First-principles data

At the DFT-HSE06 level, a fluorine interstitial (F$_{\mathrm{i}}$) in rock-salt MgO shows a minimum F–Mg interatomic distance in charge state -1 of 1.87 Å.